amorphous In-Ga-Zn oxide (In:Ga:Zn = 3:2:1), O atom (bonded to 2 In and 1 Ga; 3.08 Å from the defect) at interstitial H (charge +1; as a hydroxyl; nearest metals Ga at 2.5 Å, In at 2.6 Å, In at 2.7 Å, In at 2.8 Å and In at 2.8 Å) by HSE06 on r²SCAN geometries (remark: such values missed their lab check; a learned potential made the glass) → C_Q(¹⁷O) 5.01 MHz